{"formula": "CsK2Zn3As3", "sg": "P-62m", "case": "element: K", "xc": "PBEsol, harmonic", "1D u_rms (K, 298 K, PBEsol) [Å]": 0.158}
{"formula": "RbK2Cd3Sb3", "sg": "P-62m", "case": "element: K", "xc": "PBEsol, harmonic", "1D u_rms (K, 298 K, PBEsol) [Å]": 0.185}